Calculated properties

bulk diffusion of Ir in Rh by PBEsol (remark: the same calculation in r2SCAN missed its lab check) -> activation enthalpy of diffusion, including any defect formation enthalpy 4.44 eV
bulk diffusion of O in Mo by r²SCAN+rVV10 (remark: the same calculation in r2SCAN missed its lab check; the path in the bulk is nearly flat, and its top is unsure) -> activation enthalpy of diffusion, including any defect formation enthalpy 0.01 eV
Nb diffusion along the Σ11 (113)[1-10] symmetric tilt grain boundary in fcc Ir by r2SCAN (remark: this method missed its lab check) -> Q = E_f + E_m along [11̄0] (E_f = 0 if no defect must form) 2.76 eV, Q = E_f + E_m along [332̄] (E_f = 0 if no defect must form) 3.81 eV, activation energy difference relative to bulk diffusion, along the easiest direction -1.60 eV, effective boundary activation energy with segregation, Q_gb + E_seg, minus the bulk activation energy (lowest-Q direction) -1.69 eV